When a (21-31)-oriented rhombohedral N7Nd3Th4 surface (space group R3) is calculated with GGA-PBEsol, the surface energy per unit area is 1.53 J m⁻².
We ran HSE on tetragonal Ga2GeN4Zn (space group I-4) and found that its min[E_CB2(k) − E_CB1(k)] for k near the CBM (HSE06, up to 5 eV) is 1.55 eV.
When a (1 0 2)-oriented orthorhombic B4NbSc surface (space group Immm) is calculated with r²SCAN, the surface energy per unit area is 3.13 J m⁻².
When tetragonal Bi2InSn (space group P-4m2) is calculated with r²SCAN, the logarithmic average phonon frequency ω_log in r2SCAN is 5.7 meV, the clean-limit London penetration depth (r2SCAN) is 59 nm, the intrinsic coherence length ξ_0 from r²SCAN is 6451 nm and the λ⟨ω²⟩ (r2SCAN) is 28 meV².
When monoclinic GeO6Sb3 (space group P21) is calculated with r²SCAN+rVV10, the enthalpy of formation is -1.44 eV atom⁻¹.
We ran HSE on GaSi2P (space group R3m) (temperature: 300) and found that its BTE-calculated κ_latt in the direction of easiest heat flow at 300 K (DFT-HSE06) is 70.13 W/m·K, its isotopically pure mean κ_L at 300 K (HSE06, BTE) is 69.19 W/m·K, its fractional four-phonon scattering rate Γ_4/Γ_tot of heat-carrying phonons at 300 K from the HSE06 Boltzmann transport equation (BTE) is 5.9 %, its Λ_50 at 300 K (phonon BTE, HSE06) is 433.5 nm, its lattice thermal conductivity along the a axis at 300 K from the Boltzmann transport equation with HSE06 is 70.13 W/m·K and its BTE-calculated LTC along the b axis at 300 K using HSE06 is 70.13 W/m·K.
We ran r²SCAN on the (111) surface of TiTa5W5B2 (space group Amm2) and found that its surface energy per unit area is 3.11 J m⁻².
We ran r²SCAN+rVV10 on monoclinic In2RbSe3TeTl (space group C2) and found that its B_0 is 26 GPa.
We ran GGA-PBEsol on a (1 1 1)-oriented cubic O4Sc3 surface (space group Fd-3m) and found that its surface energy per unit area is 1.19 J m⁻².
We ran HSE on Ac2Ge2O7 (space group P21/c) and found that its calculated direct band gap is 5.51 eV and its calculated energy gap including spin-orbit interaction is 5.41 eV.
When tetragonal As4CuGaSi2 (space group I-4) is calculated with r²SCAN, the enthalpy of formation is -0.21 eV atom⁻¹.
When SrLu2O4 (space group Cmcm) is calculated with r²SCAN, the κ_L along the highest-κ direction at 300 K (r2SCAN, BTE) is 12.42 W/m·K.
We ran GGA-PBEsol on tetragonal Ga6MoNb (space group P4/mmm) and found that its average volume per atom is 15.1 Å3/atom.
When orthorhombic BaLiSe3Y (space group Cmcm) is calculated with r²SCAN+rVV10, the net magnetic moment μ is 0.00 μB/atom.
When monoclinic Rh5S8Tl (space group C2/m) (temperature: 600, bands: hse06, doping: 19) is calculated with Boltzmann transport with scattering in proportion to the density of states (r²SCAN's bands fitted to HSE06's, with spin-orbit coupling), the S (n_e = 10¹⁹ cm⁻³, T = 600 K, τ⁻¹ ∝ DOS) is -321 μV K⁻¹ and the Seebeck coefficient at 600 K and a hole concentration of 10¹⁹ cm⁻³ (scattering rate proportional to the DOS) is 439 μV K⁻¹.
When rhombohedral Te2TlY (space group R-3m) (carriers: electrons) is calculated with PBEsol, with the gap widened to HSE06's, the optical dielectric constant ε_∞ with the gap opened to match HSE06 is 9.1 and the ε_static (E_g widened to the HSE06 value) is 22.5.